Zn2SnSiO6 (R3), +2% biaxial strain in the (0001) plane | MACE-MPA-0+D3(BJ) (machine-learned potential) | energy relative to the unstrained structure: 10.21 meV per atom | average in-plane normal stress (+ tensile, − compressive): 7.713 GPa
Au-Zn compound AuZn₂ (I4/mmm), +1.5% uniaxial strain parallel to [110] | vdW-DF-cx | cell volume per atom: 15.0 A^3/atom
Mn-Ni-Cu compound Mn₂NiCu (R3m) | DFT-PBEsol | cell volume per atom: 10.6 A^3/atom
lanthanum scandium indium oxide La₂ScInO₆ (P2₁/c) | vdW-DF-C09 | harmonic average of the effective mass of holes over crystal directions: 1.191 m0
ordered Sn₀.₅Si₀.₅O₂ (F4̄3m) | revPBE | polycrystalline Poisson's ratio ν (Hill average): 0.424 | longitudinal sound speed in the polycrystalline material: 6.827 km s⁻¹ | polycrystalline transverse sound velocity: 2.478 km s⁻¹ | elastic Debye temperature θ_D: 291.8 K
InScN2 (P3m1) | DFT (LDA) | calculated E_g^dir: 1.213 eV
ordered W₀.₂₅Mo₀.₇₅Se₂ (Pmm2), applied [100]–[010] shear of +1.2% | PBEsol0 | calculated energy band gap: 1.89 eV
Be-Hg compound BeHg₂ (Amm2) | PET-MAD-S 1.6 (machine-learned potential) | cell volume per atom: 21.1 A^3/atom
lithium phosphate (Li₃PO₄) (I4/mmm) | DFT-PBEsol | lowest q = 0 optical phonon frequency ν_opt (minus sign if imaginary): -522.0 cm-1
InAuP₂O₆ (C2) | PBE+D3(BJ) | mean distance between the gold site and the 6 closest atoms: 2.610 Å
Pt-Cu compound PtCu₆ (R3̄m) | EAM (force field) (remark: without LO-TO splitting) | highest-frequency Γ mode without LO–TO splitting: 271 cm-1
CaCdO2 (Pmma), on the lattice of CaPbO2 | DFT-PBE (remark: doubtful) | density of states within about 0.4 eV of the Fermi energy: 0.023 states/eV per atom